Task: estimate the r2SCAN+SOC result for Ir5 Nb3 Ta1 in Imm2, #44 (remark: doubtful: it includes the strain energy of another functional's geometry).
Answer: energy of mixing ΔE_mix (reference states: Ta4Ir5 and Nb4Ir5, both in space group I4/mmm) -1.886 meV/atom

Q: What does HSE give for a neutral Sb vacancy (site 2 of 3) in CdSb6S8I4 in P-1 (38-atom cell) (remark: doubtful: this method may have relaxed the cell to another structure than the given one)?
A: The calculated maximum bandgap in the neighbourhood of the Fermi energy is 1.800 eV and the calculated energy gap between occupied and unoccupied states is 0.000 eV.

Task: estimate the GGA-PBEsol result for the (010) surface of Ge4S2SeTe in P21/m (7.8 Å film).
Answer: E_vac − E_VBM 4.73 eV

Task: estimate the HSE03 result for Co1 Nb1 Te2 in P3m1, #156.
Answer: calculated direct band gap 1.117 eV

Q: What does HSE give for Zr substituting for Am in AmSb in R-3m (1 in 14)?
A: The DOS near EF (about ±0.4 eV) is 0.498 states/eV per atom, the near-EF spin polarization is 18.51 %, the total spin magnetic moment of the cell is 6.998 μB and the largest atomic spin magnetic moment is 6.444 μB.

Task: estimate the vdW-DF-cx result for Pt5 Sc1 in P6/mmm, #191.
Answer: calculated band gap Eg 0.00 eV

Task: estimate the MS0 result for the Ag3 Au2 Mg2 (100) surface in C2/m, #12 (film thickness 4.4 Å) (remark: doubtful: it includes the strain energy of another functional's geometry).
Answer: surface energy 1.18 J/m²

Q: What does HSE give for Cs1 Fe1 I4 in P21/c, #14 (remark: not the ground state)?
A: The calculated maximum bandgap in the neighbourhood of the Fermi energy is 2.056 eV, the calculated energy gap between occupied and unoccupied states is 2.056 eV and the largest atomic spin magnetic moment is 3.846 μB.

Task: estimate the N12-SX result for the Si (010) surface in P21/m, #11 (H-terminated 7.7 Å slab).
Answer: calculated direct band gap 2.883 eV
In experiments on bulk Si (diamond, Fd-3m), the smallest direct gap is 3.4 eV (approximate).

Q: What does GGA-PBEsol give for Mo_Ti in Al1 In1 Ti2 in P4/mmm, #123 (1 of 16 replaced)?
A: The DOS near EF (about ±0.4 eV) is 0.798 states/eV per atom.

Task: estimate the DFT-LDA result for the Hf1 Nb2 O8 Ti1 (100) surface in Cmm2, #35 (film thickness 10.1 Å) (remark: doubtful: it includes the strain energy of another functional's geometry).
Answer: surface energy 1.04 J/m²

Task: estimate the r²SCAN result for Bi1 Li12 O16 Ta3 in R3m, #160.
Answer: energy of mixing ΔE_mix (reference states: Li3BiO4 and Li3TaO4, both in space group I-43m) 1.132 meV/atom

Task: estimate the r2SCAN+D3(BJ) result for Ga2 S1 Sb2 Se4 Te1 in Cm, #8.
Answer: V/N 25.5 Å^3/atom

Task: estimate the GGA-PBEsol result for Zn_Ir in A15 V3Ir (1 of 8 replaced).
Answer: DOS near EF (about ±0.4 eV) 0.873 states/eV per atom

Task: estimate the HSE result for the Bi2 Fe1 (101) surface in I4/mcm, #140 (film thickness 8.7 Å).
Answer: net spin moment 0.98 μB/atom

Q: What does HSE give for Zn_Ni in Co1 Fe1 Ni1 O4 in Imma, #74 (1 of 4 replaced) (remark: doubtful: the run may have ended in a false, metastable or unconverged electronic or spin state)?
A: The total spin magnetic moment of the cell is 24 μB.

Task: estimate the PET-MAD-S 1.6 (machine-learned potential) result for Au4AgSn in C2/m.
Answer: V/N 18.6 Å^3/atom

Q: What does HSE give for Ga1 In3 Mg2 O8 in R-3m, #166?
A: The calculated maximum bandgap in the neighbourhood of the Fermi energy is 3.632 eV and the calculated energy gap between occupied and unoccupied states is 3.632 eV.

Task: estimate the r2SCAN+D3(BJ)-ATM result for Sb_S in K1 Na2 O3 P1 S1 in Cm, #8 (1 of 4 replaced).
Answer: substitution energy E_sub 3.95 eV

Task: estimate the MS0 result for Pt7NiSi8 in Pm.
Answer: DOS near EF (about ±0.4 eV) 0.256 states/eV per atom

Q: What does SevenNet-0 (machine-learned potential) give for Mg6MnGa2 in P-62m (remark: not the ground state)?
A: The GH is 13.98 GPa, the VRH-averaged elastic modulus E is 37.61 GPa, the c11 is 64.45 GPa, the c12 is 31.56 GPa, the c13 is 29.30 GPa and the c33 is 57.32 GPa.

Task: estimate the HSE result for Cd1 Cs1 Li1 Se2 in I-4m2, #119.
Answer: V/N 29.1 Å^3/atom

Q: What does HSE give for neutral Sb_i in Al1 As2 Ga5 Sb4 in Pm, #6 (supercell of 24 atoms)?
A: The calculated energy gap between occupied and unoccupied states is 0.000 eV.

Q: What does r²SCAN give for the (010) surface of LaAuS2 in C2/m (9.2 Å film)?
A: The E_vac − E_VBM is 5.35 eV.

Q: What does GGA-PBEsol give for the (311) surface of Cu3Ge in Pm-3m (6.6 Å film)?
A: The DOS near EF (about ±0.2 eV) is 0.354 states/eV per atom.

Task: estimate the WC result for Ca6 Mg2 N1 in Fm-3m, #225.
Answer: DOS near EF (about ±0.2 eV) 0.882 states/eV per atom

Q: What does GGA-PBEsol give for the Al2 Nb1 Pt3 (101) surface in P4/mmm, #123 (film thickness 8.2 Å)?
A: The DOS near EF (about ±0.2 eV) is 0.457 states/eV per atom.

Task: estimate the r²SCAN result for neutral Fe_Mg in Al1 Fe1 Mg1 O4 in Imma, #74 (28-atom cell, μi = μi(pure element)).
Answer: E_f 3.41 eV

Task: estimate the TASK result for the Cd1 Ga1 Sb1 Te1 (11-20) surface in R3m, #160 (film thickness 6.6 Å).
Answer: EA 3.92 eV

Task: estimate the GGA-PBEsol result for neutral V_N in H2 K1 N1 in P21212, #18 (32-atom cell, μi = μi(pure element)) (remark: doubtful: the cell isn't fully relaxed).
Answer: E_f 2.65 eV

Task: estimate the HSE result for Pb_Ga in Ba1 Ga4 O8 Sr1 in Imm2, #44 (1 of 8 replaced).
Answer: calculated maximum bandgap in the neighbourhood of the Fermi energy 1.786 eV, calculated energy gap between occupied and unoccupied states 1.292 eV, total spin magnetic moment of the cell 1 μB and largest atomic spin magnetic moment 0.218 μB

Task: estimate the r2SCAN+rVV10 result for neutral Se_i in Mo3 Nb1 Se6 Te2 in P3m1, #156 (supercell of 36 atoms).
Answer: maximum change in position of a host atom 1.712 Å